Computed values

At the DFT (PBE) level, trigonal Rh3Co7Ru2 (No. 150) (remark: doubtful: it includes the strain energy of another functional's geometry) shows an E_mix (ref. RhCo3 and RhRu3, both P-6m2) of 73.06 meV/atom.